{"formula": "Li2Sr6SbAsO12", "sg": "R-3", "xc": "r²SCAN", "remark": "doubtful: it includes the strain energy of another functional's geometry", "energy of mixing from LiSr3SbO6 and LiSr3AsO6 in the R-3c structure [meV/atom]": 1.702}